HSE06 hybrid DFT predicts that GaAl5As3Sb3 (space group Pm) has a cell length a of 7.259 Å, a lattice parameter b of 4.188 Å and a lattice constant c of 10.24 Å.
r2SCAN meta-GGA gives the AgBi2O3F(010) surface (space group P21/m) (film 3.5 angstroms in thickness) an electron affinity (EA) of 2.34 eV.
GGA-PBEsol predicts that the Ca2CdSb2(010) surface (space group Pnma) (film 4.6 angstroms in thickness) has a surface energy γ of 0.74 J/m2.
r2SCAN meta-GGA predicts that the Cu2GeSe3(100) surface (space group Cmc21) (film 11.7 angstroms in thickness) has an ionization energy of 4.82 eV.
GGA-PBEsol gives the Co3PdNi2(11-20) surface (space group P-6m2) (film 3.8 angstroms in thickness) a surface energy γ of 2.53 J/m2.
HSE06 hybrid DFT gives the PrSF(100) surface (space group P4/nmm) (film 3.9 angstroms in thickness) a net spin moment of 0.67 μB per atom.
GGA-PBEsol predicts that neutral carbon on the aluminum site in Ta5WAl2C4 (space group P-3m1) (supercell of 48 atoms) has an electronic DOS in a window of about ±0.4 eV centered on the Fermi energy of 0.310 states/eV per atom.
r2SCAN meta-GGA gives TaNbW2 (space group F-43m) an E_f of -0.06 eV/atom.